Calculated properties

tetragonal MoZn2Al (P4/mmm, no. 123); PET-OMAD-S (machine-learned potential) (remark: without LO-TO splitting); maximum zone-center phonon frequency (no LO-TO splitting) 337 1/cm